Al2SbAs (P-4m2), point defect B_As, ordered phase of the alloy by r2SCAN+rVV10 -> nearest-neighbour B–Al distance, charge state -1 2.14 Å, Δr(B) from the lattice site, q = -1 0.06 Å